Simulation summary

Task: estimate the r2SCAN+rVV10 result for Zr2TiS6 [C2/m, #12].
Answer: hole density of states mass 2.8 m_e, effective density of valence states at 300 K 1.2e+20 per cm³ and distance to the next valence band 0.04 eV

Q: What does r2SCAN+rVV10 give for SnHPO3 [Cc, #9]?
A: The hole density of states mass is 2.3 m_e, the effective density of valence states at 300 K is 8.6e+19 per cm³ and the distance to the next valence band is 0.74 eV.

Task: estimate the r2SCAN+rVV10 result for CeBr3Cl [C2/m, #12].
Answer: hole density of states mass 4.0 m_e, effective density of valence states at 300 K 2e+20 per cm³ and distance to the next valence band 0.02 eV

Task: estimate the r2SCAN+rVV10 result for C4H3AgN2O [P2_1/c, #14].
Answer: hole density of states mass 2.2 m_e, effective density of valence states at 300 K 7.9e+19 per cm³ and distance to the next valence band 0.28 eV

Q: What does r2SCAN+rVV10 give for C6H14Cl2Na2O9S2 [C2/c, #15]?
A: The hole density of states mass is 25 m_e, the effective density of valence states at 300 K is 3.2e+21 per cm³ and the distance to the next valence band is 0.00 eV.

Task: estimate the r2SCAN+rVV10 result for NpP2O6F2 [C2/m, #12].
Answer: hole density of states mass 3.8 m_e, effective density of valence states at 300 K 1.8e+20 per cm³ and distance to the next valence band of its spin 0.17 eV

Q: What does r2SCAN+rVV10 give for C8H8O4Zn [P-1, #2]?
A: The hole density of states mass is 8.4 m_e, the effective density of valence states at 300 K is 6.1e+20 per cm³ and the distance to the next valence band is 0.12 eV.

Q: What does r2SCAN+rVV10 give for TlTaOCl4 [C2]?
A: The hole density of states mass is 1.0 m_e, the effective density of valence states at 300 K is 2.5e+19 per cm³ and the distance to the next valence band is 0.72 eV.

Q: What does r2SCAN+rVV10 give for Pt(NO3)2 [P21/c]?
A: The hole density of states mass is 6.0 m_e, the effective density of valence states at 300 K is 3.7e+20 per cm³ and the distance to the next valence band is 0.07 eV.

Task: estimate the r2SCAN+rVV10 result for C4H4CuN2O4Re [P21/c].
Answer: hole density of states mass 7.6 m_e, effective density of valence states at 300 K 5.2e+20 per cm³ and distance to the next valence band 0.00 eV

Q: What does r2SCAN+rVV10 give for FeC6N2H4Br2 [Pmc2_1, #26]?
A: The hole density of states mass is 13 m_e, the effective density of valence states at 300 K is 1.2e+21 per cm³ and the distance to the next valence band of its spin is 0.00 eV.

Task: estimate the r2SCAN+rVV10 result for PaS2Cl [Cmcm, #63].
Answer: hole density of states mass 0.61 m_e, effective density of valence states at 300 K 1.2e+19 per cm³ and distance to the next valence band 1.24 eV

Q: What does r2SCAN+rVV10 give for Tl3BiO3 [P2_1/m, #11]?
A: The hole density of states mass is 3.6 m_e, the effective density of valence states at 300 K is 1.7e+20 per cm³ and the distance to the next valence band is 0.25 eV.

Task: estimate the r2SCAN+rVV10 result for Ge2P2Se6 [Pc].
Answer: hole density of states mass 2.3 m_e, effective density of valence states at 300 K 8.6e+19 per cm³ and distance to the next valence band 0.00 eV

Q: What does r2SCAN+rVV10 give for Bi2ScS4Br [C2/m]?
A: The hole density of states mass is 1.1 m_e, the effective density of valence states at 300 K is 2.9e+19 per cm³ and the distance to the next valence band is 0.04 eV.

Q: What does r2SCAN+U+rVV10 give for NiTeO4 [Imma, #74]?
A: The hole density of states mass is 3.1 m_e, the effective density of valence states at 300 K is 1.4e+20 per cm³ and the distance to the next valence band of its spin is 0.06 eV.